Calculated properties

Task: estimate the DFT-PBEsol result for Ni3O4 (I4_1/amd, #141) (in the unit cell of Mn3O4) (remark: doubtful: the cells may be in different spin or electronic states, so their differences needn't come from the stated change).
Answer: near-Fermi-level density of states (DOS, window half-width ≈ 0.4 eV) 0.704 states/eV per atom and maximum spin magnetic moment on a single atom 1.308 μ_B

Q: What does DFT-r2SCAN give for Mn2FePtPd4 (Pmm2, #25) (remark: not the ground state)?
A: The V/N is 15 A^3/atom.